Calculated properties

Compound  Space group  Method  Result
Bi2 Gd1 La1 Pt2  P-4m2, tetragonal  SevenNet-0+D3(BJ) (machine-learned potential)  maximum zone-centre phonon frequency ω_max of the modelled cell 145.4 cm⁻¹; ΔE_mix vs. F-43m GdPtBi and F-43m LaPtBi 3.279 meV/atom
Fe2P-type Pd2Ge  -  SevenNet-l3i5 (machine-learned potential)  mean atomic volume 16 Å3/atom